Computed values

At the ωB97M-V//ωB97X-D3(BJ) level, the gas-phase dissociation Nb(NtBu)(NEt2)⁺ (rearranged) → Nb(NtBu) + NEt2⁺ (rearranged) (remark: not checked against measurements) shows an energy change on dissociation at 0 K of 3.07 eV. At the ωB97M-V//ωB97X-D3(BJ) level, the gas-phase dissociation TaF5(NMe3)⁺ (in loosely held pieces) → TaF5⁺ + NMe3 (remark: not checked against measurements) shows an energy change on dissociation at 0 K of 5.94 eV. At the ωB97M-V//ωB97X-D3(BJ) level, the formation of F⁺ and CClBr$_{2}$ by cleavage of the rearranged molecular ion CFClBr$_{2}$⁺ in the gas phase (remark: not checked against measurements) shows an energy change on dissociation at 0 K of 11.58 eV. At the ωB97M-V//ωB97X-D3(BJ) level, loss of F⁻ from gaseous LuF$_{3}$⁻ to give LuF$_{2}$ (remark: not checked against measurements) shows an energy change on dissociation at 0 K of 4.27 eV. According to ωB97M-V//ωB97X-D3(BJ), the gas-phase dissociation SiH(NHtBu)⁻ → Si(NHtBu) + H⁻ (remark: not checked against measurements; more diffuse functions might bind the anion more; the ion is at best metastable) has an energy change on dissociation at 0 K of 2.41 eV. At the ωB97M-V//ωB97X-D3(BJ) level, the gas-phase fragmentation [CHClBrI]⁺ (rearranged structure) → [CHBrI]⁺ + Cl (remark: not checked against measurements) shows an energy change on dissociation at 0 K of 1.55 eV. According to ωB97M-V//ωB97X-D3(BJ), the gas-phase dissociation ZnH(OtBu)⁻ → Zn(OtBu)⁻ + H (remark: not checked against measurements; the ion is at best metastable) has an energy change on dissociation at 0 K of 1.66 eV. At the ωB97M-V//ωB97X-D3(BJ) level, the gas-phase dissociation AlMe3(C2H4)⁻ → AlMe3⁻ + C2H4 (remark: not checked against measurements) shows an energy change on dissociation at 0 K of 1.06 eV. According to ωB97M-V//ωB97X-D3(BJ), loss of O⁻ from gaseous ReO$_{3}$Br⁻ to give ReO$_{2}$Br (remark: not checked against measurements) has an energy change on dissociation at 0 K of 6.36 eV. At the ωB97M-V//ωB97X-D3(BJ) level, the gas-phase dissociation PF5⁺ (in loosely held pieces) → PF4⁺ + F (remark: not checked against measurements) shows an energy change on dissociation at 0 K of 0.11 eV. According to ωB97M-V//ωB97X-D3(BJ), the gas-phase dissociation GeCl2(OH2)⁻ (in loosely held pieces) → GeCl2⁻ + H2O (remark: not checked against measurements) has an energy change on dissociation at 0 K of 0.44 eV. According to ωB97M-V//ωB97X-D3(BJ), the gas-phase dissociation SiMe3(acac)⁺ (in loosely held pieces) → SiMe3 + acac⁺ (rearranged) (acac: acetylacetonato) (remark: not checked against measurements) has an energy change on dissociation at 0 K of 5.38 eV.